Formula & Symmetry & Case & Method & Remark & Result \\
\hline
Nb$_{3}$N$_{2}$ & #167 & - & MACE-MPA-0 (machine-learned potential) & - & formation energy -1.0 eV/atom \\
Mg2Sn2P3As & C2 & Si substituting for P (site 1 of 2), 1 in 12 & HISS & doubtful & calculated width of the largest electronic gap close to E$_{F}$ 0.936 eV \\
CuSbS & #62 & - & SevenNet-0 (machine-learned potential) & - & lowest optical phonon frequency at Γ (imaginary shown as negative) 22.81 cm^-1 \\
Pd$_{5}$CuIn$_{2}$ & #55 & Ag atom occupying a Cu lattice site, sublattice concentration 1/4 & DFT (r2SCAN) & - & substitutional energy 0.1 eV \\
ScVB$_{4}$ & #191 & (11$\bar{2}$0)-oriented surface, 9.1 Å thin film & DFT (r2SCAN) & - & average DOS within approximately ±0.2 eV of the Fermi level 0.291 states/eV per atom \\
SrCaMg$_{4}$O$_{6}$ & #12 & - & mBEEF & - & formation energy -2.9 eV/atom \\
Ca$_{2}$Cu$_{3}$Ga$_{2}$ & #12 & Li atom occupying a Ga lattice site, sublattice concentration 1/8 & hybrid DFT (HSE06) & doubtful: it includes the strain energy of another functional's geometry & substitutional energy 0.9 eV \\
Ni$_{3}$AgAl$_{4}$ & #229 & - & r2SCAN+rVV10 & - & average DOS within approximately ±0.4 eV of the Fermi level 0.359 states/eV per atom; excess enthalpy over a mechanical mixture of Pm$\bar{3}$m NiAl and Pm$\bar{3}$m AgAl 59.97 meV per atom \\